DFT results

Calculations on gallium vacancies in ZnInGaO4 (indium gallium zinc oxide) [R3m, No. 160] (ordered model, charge -3, no free-carrier scattering, 1e20 defects/cm³) with r2SCAN + T-matrix and Boltzmann transport (remark: this method missed its lab check on dopants that give free carriers; the defect's scattering is probably a little low; the real, disordered material conducts heat much less well; a lower structure may have been missed; this charge state may not be the stable one) yield a mean defect-induced phonon scattering rate at 0.5 THz of 0.14 ns⁻¹, a mean defect-induced phonon scattering rate at 1 THz of 2.3 ns⁻¹ and a mean defect-induced phonon scattering rate at 1.5 THz of 15 ns⁻¹.
Calculations on La on B's site in BN [F-43m] (charge +2, no free-carrier scattering, 1e20 defects/cm³) with r2SCAN + T-matrix and Boltzmann transport (remark: this method missed its lab check on dopants that give free carriers; the defect's scattering is probably a little low) yield a mean defect-induced phonon scattering rate at 3 THz of 6.5 ns⁻¹, a mean defect-induced phonon scattering rate at 4 THz of 99 ns⁻¹, a mean defect-induced phonon scattering rate at 6 THz of 450 ns⁻¹, a mean defect-induced phonon scattering rate at 8 THz of 91 ns⁻¹, a mean defect-induced phonon scattering rate at 12 THz of 91 ns⁻¹ and a mean defect-induced phonon scattering rate at 16 THz of 150 ns⁻¹.
With r2SCAN + T-matrix and Boltzmann transport, we obtain for interstitial As in zinc-blende GaP [F-43m] (charge -1, no free-carrier scattering, 1e20 defects/cm³) (remark: this method missed its lab check on dopants that give free carriers; the defect's scattering is probably a little low) a mean defect-induced phonon scattering rate at 0.5 THz of 0.16 ns⁻¹, a mean defect-induced phonon scattering rate at 1 THz of 5.0 ns⁻¹, a mean defect-induced phonon scattering rate at 1.5 THz of 140 ns⁻¹, a mean defect-induced phonon scattering rate at 2 THz of 180 ns⁻¹ and a mean defect-induced phonon scattering rate at 3 THz of 100 ns⁻¹.
With PBEsol (partly with r2SCAN force constants) + T-matrix and Boltzmann transport, we obtain for N on Se's site in zinc-blende ZnSe [F-43m] (charge -1, no free-carrier scattering, 1e20 defects/cm³) (remark: the same calculation in r2SCAN missed its lab check on dopants that give free carriers; the defect's scattering is probably a little low) a mean defect-induced phonon scattering rate at 0.5 THz of 0.040 ns⁻¹, a mean defect-induced phonon scattering rate at 1 THz of 0.95 ns⁻¹, a mean defect-induced phonon scattering rate at 1.5 THz of 8.1 ns⁻¹, a mean defect-induced phonon scattering rate at 2 THz of 45 ns⁻¹ and a mean defect-induced phonon scattering rate at 3 THz of 140 ns⁻¹.
Calculations on Hf on Mg's site in MgO [Fm-3m] (charge +1, 1 unpaired electron, no free-carrier scattering, 1e20 defects/cm³) with HSE06 (partly with r2SCAN force constants) + T-matrix and Boltzmann transport (remark: the same calculation in r2SCAN missed its lab check on dopants that give free carriers; the defect's scattering is probably a little low; leaves out scattering by the defect's spin or reorientation) yield a mean defect-induced phonon scattering rate at 2 THz of 6.2 ns⁻¹, a mean defect-induced phonon scattering rate at 3 THz of 75 ns⁻¹, a mean defect-induced phonon scattering rate at 4 THz of 420 ns⁻¹, a mean defect-induced phonon scattering rate at 6 THz of 140 ns⁻¹, a mean defect-induced phonon scattering rate at 8 THz of 89 ns⁻¹ and a mean defect-induced phonon scattering rate at 12 THz of 160 ns⁻¹.
With r2SCAN + T-matrix and Boltzmann transport, we obtain for interstitial Co in wurtzite AlN [P63mc] (charge +1, 2 unpaired electrons, no free-carrier scattering, 1e20 defects/cm³) (remark: this method missed its lab check on dopants that give free carriers; the defect's scattering is probably a little low; leaves out scattering by the defect's spin or reorientation) a mean defect-induced phonon scattering rate at 2 THz of 0.76 ns⁻¹, a mean defect-induced phonon scattering rate at 3 THz of 5.9 ns⁻¹, a mean defect-induced phonon scattering rate at 4 THz of 72 ns⁻¹, a mean defect-induced phonon scattering rate at 6 THz of 140 ns⁻¹, a mean defect-induced phonon scattering rate at 8 THz of 110 ns⁻¹ and a mean defect-induced phonon scattering rate at 12 THz of 120 ns⁻¹.
With PBEsol (partly with r2SCAN force constants) + T-matrix and Boltzmann transport, we obtain for a bismuth-for-indium substitution in c-indium oxide (C2-symmetric In site, charge +2, no free-carrier scattering, 1e20 defects/cm³) (remark: the same calculation in r2SCAN missed its lab check on dopants that give free carriers; the defect's scattering is probably a little low) a mean defect-induced phonon scattering rate at 0.5 THz of 0.021 ns⁻¹, a mean defect-induced phonon scattering rate at 1 THz of 0.35 ns⁻¹, a mean defect-induced phonon scattering rate at 1.5 THz of 1.9 ns⁻¹, a mean defect-induced phonon scattering rate at 2 THz of 8.0 ns⁻¹, a mean defect-induced phonon scattering rate at 3 THz of 46 ns⁻¹ and a mean defect-induced phonon scattering rate at 4 THz of 47 ns⁻¹.
With r2SCAN + T-matrix and Boltzmann transport, we obtain for Ag on Ge's site in zinc-blende GeSi [F-43m] (ordered model, charge -1, no free-carrier scattering, 1e20 defects/cm³) (remark: this method missed its lab check on dopants that give free carriers; rough, as its electronic state depends on the k-points; the real, disordered material conducts heat much less well; sensitive to a small gap between the defect's levels) a mean defect-induced phonon scattering rate at 0.5 THz of 0.15 ns⁻¹, a mean defect-induced phonon scattering rate at 1 THz of 3.5 ns⁻¹, a mean defect-induced phonon scattering rate at 1.5 THz of 49 ns⁻¹, a mean defect-induced phonon scattering rate at 2 THz of 240 ns⁻¹, a mean defect-induced phonon scattering rate at 3 THz of 110 ns⁻¹ and a mean defect-induced phonon scattering rate at 4 THz of 78 ns⁻¹.
Calculations on interstitial Ti in 4H-SiC [P63mc] (4H polytype, charge +2, 2 unpaired electrons, no free-carrier scattering, 1e20 defects/cm³) with HSE06 (partly with r2SCAN force constants) + T-matrix and Boltzmann transport (remark: the same calculation in r2SCAN missed its lab check on dopants that give free carriers; the defect's scattering is probably a little low; leaves out scattering by the defect's spin or reorientation; from a small supercell, whose images affect the defect strongly) yield a mean defect-induced phonon scattering rate at 2 THz of 0.29 ns⁻¹, a mean defect-induced phonon scattering rate at 3 THz of 1.6 ns⁻¹, a mean defect-induced phonon scattering rate at 4 THz of 5.8 ns⁻¹, a mean defect-induced phonon scattering rate at 6 THz of 83 ns⁻¹, a mean defect-induced phonon scattering rate at 8 THz of 130 ns⁻¹ and a mean defect-induced phonon scattering rate at 12 THz of 160 ns⁻¹.
Calculations on an arsenic-for-nitrogen substitution in wurtzite indium nitride (neutral, 1e20 defects/cm³) with PBEsol (partly with r2SCAN force constants) + T-matrix and Boltzmann transport (remark: the same calculation in r2SCAN missed its lab check; the host's gap nearly or wholly closes in this functional) yield a mean defect-induced phonon scattering rate at 0.5 THz of 0.030 ns⁻¹, a mean defect-induced phonon scattering rate at 1 THz of 0.95 ns⁻¹, a mean defect-induced phonon scattering rate at 1.5 THz of 22 ns⁻¹, a mean defect-induced phonon scattering rate at 2 THz of 130 ns⁻¹, a mean defect-induced phonon scattering rate at 3 THz of 55 ns⁻¹ and a mean defect-induced phonon scattering rate at 4 THz of 46 ns⁻¹.
Calculations on a manganese-for-tin substitution in rutile tin dioxide [P42/mnm, No. 136] (neutral, 3 unpaired electrons, 1e20 defects/cm³) with PBEsol (partly with r2SCAN force constants) + T-matrix and Boltzmann transport (remark: the same calculation in r2SCAN missed its lab check; leaves out scattering by the defect's spin or reorientation) yield a mean defect-induced phonon scattering rate at 1.5 THz of 0.47 ns⁻¹, a mean defect-induced phonon scattering rate at 2 THz of 1.8 ns⁻¹, a mean defect-induced phonon scattering rate at 3 THz of 22 ns⁻¹, a mean defect-induced phonon scattering rate at 4 THz of 38 ns⁻¹, a mean defect-induced phonon scattering rate at 6 THz of 53 ns⁻¹ and a mean defect-induced phonon scattering rate at 8 THz of 96 ns⁻¹.
Calculations on magnesium in an interstitial position in wurtzite zinc oxide [P63mc, No. 186] (charge +2, no free-carrier scattering, 1e20 defects/cm³) with r2SCAN + T-matrix and Boltzmann transport (remark: this method missed its lab check on dopants that give free carriers; the defect's scattering is probably a little low; rough, as an atom is too loosely held to be harmonic) yield a mean defect-induced phonon scattering rate at 1.5 THz of 5.4 ns⁻¹, a mean defect-induced phonon scattering rate at 2 THz of 20 ns⁻¹, a mean defect-induced phonon scattering rate at 3 THz of 93 ns⁻¹ and a mean defect-induced phonon scattering rate at 4 THz of 100 ns⁻¹.
With PBEsol (partly with r2SCAN force constants) + T-matrix and Boltzmann transport, we obtain for La on Al's site in AlSb [F-43m] (neutral, La relaxed off the site, like an interstitial beside a vacancy, 1e20 defects/cm³) (remark: the same calculation in r2SCAN missed its lab check) a mean defect-induced phonon scattering rate at 0.5 THz of 0.47 ns⁻¹, a mean defect-induced phonon scattering rate at 1 THz of 45 ns⁻¹, a mean defect-induced phonon scattering rate at 1.5 THz of 110 ns⁻¹, a mean defect-induced phonon scattering rate at 2 THz of 92 ns⁻¹ and a mean defect-induced phonon scattering rate at 3 THz of 76 ns⁻¹.
With r2SCAN + T-matrix and Boltzmann transport, we obtain for interstitial P in wurtzite GaN [P63mc] (neutral, 1 unpaired electron, 1e20 defects/cm³) (remark: this method missed its lab check; leaves out scattering by the defect's spin or reorientation) a mean defect-induced phonon scattering rate at 1 THz of 0.22 ns⁻¹, a mean defect-induced phonon scattering rate at 1.5 THz of 1.3 ns⁻¹, a mean defect-induced phonon scattering rate at 2 THz of 5.5 ns⁻¹, a mean defect-induced phonon scattering rate at 3 THz of 74 ns⁻¹, a mean defect-induced phonon scattering rate at 4 THz of 130 ns⁻¹ and a mean defect-induced phonon scattering rate at 6 THz of 89 ns⁻¹.
With PBEsol (partly with r2SCAN force constants) + T-matrix and Boltzmann transport, we obtain for cobalt in an interstitial position in diamond cubic silicon (charge +1, 2 unpaired electrons, no free-carrier scattering, 1e20 defects/cm³) (remark: the same calculation in r2SCAN missed its lab check on dopants that give free carriers; leaves out scattering by the defect's spin or reorientation; sensitive to a small gap between the defect's levels) a mean defect-induced phonon scattering rate at 1 THz of 0.19 ns⁻¹, a mean defect-induced phonon scattering rate at 1.5 THz of 1.3 ns⁻¹, a mean defect-induced phonon scattering rate at 2 THz of 7.0 ns⁻¹, a mean defect-induced phonon scattering rate at 3 THz of 160 ns⁻¹, a mean defect-induced phonon scattering rate at 4 THz of 97 ns⁻¹ and a mean defect-induced phonon scattering rate at 6 THz of 62 ns⁻¹.
With PBEsol (partly with r2SCAN force constants) + T-matrix and Boltzmann transport, we obtain for a bismuth-for-gallium substitution in beta-gallium oxide [C2/m, No. 12] (octahedral Ga site, neutral, 1e20 defects/cm³) (remark: the same calculation in r2SCAN missed its lab check; the longest shear waves are probably too slow) a mean defect-induced phonon scattering rate at 1 THz of 5.6 ns⁻¹.
Calculations on a tungsten-for-germanium substitution in rutile germanium dioxide [P42/mnm, No. 136] (charge +2, no free-carrier scattering, 1e20 defects/cm³) with PBEsol (partly with r2SCAN force constants) + T-matrix and Boltzmann transport (remark: the same calculation in r2SCAN missed its lab check on dopants that give free carriers; the defect's scattering is probably a little low; rough, as a distortion around the defect is nearly unstable) yield a mean defect-induced phonon scattering rate at 1.5 THz of 2.2 ns⁻¹, a mean defect-induced phonon scattering rate at 2 THz of 4.7 ns⁻¹, a mean defect-induced phonon scattering rate at 3 THz of 45 ns⁻¹, a mean defect-induced phonon scattering rate at 4 THz of 130 ns⁻¹, a mean defect-induced phonon scattering rate at 6 THz of 79 ns⁻¹ and a mean defect-induced phonon scattering rate at 8 THz of 87 ns⁻¹.